Simulation summary

| crystal | symmetry | case | theory | remark | result |
|---|---|---|---|---|---|
| Al2Te3 | I41md, no. 109 | - | hybrid DFT (HSE06) | - | atomic volume 35.9 Å3/atom |
| S5SeV3 | P3m1, no. 156 | - | DFT (LDA) | - | density of electronic states g(E) within roughly 0.2 eV on either side of the Fermi level 0.841 states/eV per atom; spin polarization P close to the Fermi level -18.37 %; largest atomic spin magnetic moment 0.492 μ_B |
| FH5Rb2Sn | I4mm, no. 107 | +0.75% axial strain in the [100] direction | hybrid DFT (HSE06) | - | calculated lowest direct bandgap 3.215 eV; median photon energy hν for optical transitions 8.943 eV; energy relative to the unstrained structure 0.035 meV/atom; σ_uniaxial (tensile > 0) 0.133 GPa |
| S3Se5Sn3Zr | Cm, no. 8 | - | MACE-MPA-0+D3(BJ) (machine-learned potential) | - | enthalpy of formation -0.68 eV per atom |
| HfNi2Si2 | I4/mmm, no. 139 | uniaxial strain ∥ [100]: +1.5%, transverse dimensions constant | DFT (LDA) | - | calculated energy band gap 0.00 eV |
| C14H16N2S6 | P-1, no. 2 | at 4 GPa | HISS | - | calculated lowest direct bandgap 1.977 eV |
| As3Cl3S2Se | P1, no. 1 | ordering with P1 symmetry, 53% of pairs unlike | DFT (LDA) | doubtful: it includes the strain energy of another functional's geometry | relative energy E_rel (reference: R3 ordering) 46.57 meV/atom |
| Cd4PbSe5 | Imm2, no. 44 | -3% axial strain in the [001] direction | hybrid DFT (HSE06) | - | calculated lowest direct bandgap 2.221 eV; energy relative to the unstrained structure 1.632 meV/atom; σ_uniaxial (tensile > 0) -0.506 GPa |